| compound | space group | case | theory | lowest zone-center optical phonon frequency (negative if imaginary) [cm⁻¹] |
|---|---|---|---|---|
| GdKO2 | R-3m | - | DFT (PBEsol) | 98.16 |
| ZnCdAsCl | R3m | - | PET-OMAD-S (machine-learned potential) | 27.83 |
| AgNi | R-3m | at 1.5 GPa | DFT (PBEsol) | 117.1 |
| Al2Pt4CoMn | R-3m | - | PET-OMat-S (machine-learned potential) | 31.03 |